a-InGaZnO4 (cooling rate 270 K/ps), O atom (bonded to 1 In, 1 Ga and 1 Zn; to 1 In, 1 Ga and 2 Zn without the defect; 2.88 Å from the defect) at interstitial H (charge -1; as H on metal; nearest metals Zn at 1.7 Å, Zn at 1.7 Å, Zn at 2.4 Å, Zn at 2.5 Å and Zn at 3.0 Å); HSE06 on r2SCAN geometries (remark: such values missed their lab check; a learned potential made the glass; usually not the lowest form at this charge); ¹⁷O NMR quadrupolar coupling parameter C_Q: -4.59 MHz